Calculated properties

Within DFT (PBEsol), LuY2ScO6 (P3m1, trigonal) is found to have a Debye temperature from elastic constants of 334.0 K. Na2SbO3F (I4mm, tetragonal) was studied in PBEsol+D3, where its Debye temperature from elastic constants equals 401.3 K. HgRb2GeSe4 (I-42m, tetragonal) was studied in DFT (PBEsol), where its Debye temperature from elastic constants equals 146.2 K. Al2CuAsS2 (I-4m2, tetragonal) was studied in DFT-LDA, where its Debye temperature from elastic constants equals 391.3 K.